Calculated properties

Calculations on Mn2Fe3F15 (C2/c, #15) with r2SCAN+U yield a V/N of 12.8 Å³ per atom.
Calculations on Sc2Pt3Si2 (Pbam) with DFT-PBE yield a density of 10.65 g/cm^3, an E_hull (compound itself excluded from the hull) of -30 meV atom⁻¹, a cohesive energy per atom of 6.05 eV atom⁻¹ and a DOS at the Fermi level of 0.18 per eV per atom.